* Cs₂NaAlBr₆ (space group Fm3̄m): DFT (r2SCAN) static dielectric constant κ 7.5
* wurtzite-derived Zn₂PN₃: PET-MAD-S 1.6+D3(BJ) (machine-learned potential) atomic volume 10.3 Å3/atom
* Nb₂Pt (space group I4/mcm), at 9 GPa: DFT (r2SCAN) a 6.307 Å, lattice constant c 5.148 Å, crystallographic density Dx 12.36 g cm⁻³, average nearest-neighbor distance ⟨dNN⟩ 2.666 Å, shortest Nb nearest-neighbour distance 2.712 Å, longest center-to-vertex distance in the Nb coordination polyhedron 2.719 Å
* Ti3WAl2 (space group P-3m1): DFT (r2SCAN) calculated Eg 0.00 eV